First-principles data

compound, symmetry, system, method, remark, result
monazite-type LaAsO4, P2_1/c, "P_As defect, 1 in 4", BEEF-vdW, -, theoretical widest gap near the Fermi level 4.285 eV; theoretical gap between filled and empty levels 4.285 eV
Sr2GeO4, P2_1/c, "Se_O defect (site 1 of 4), 1 in 16", DFT-LDA, doubtful: it includes the strain energy of another functional's geometry, substitution energy 4.14 eV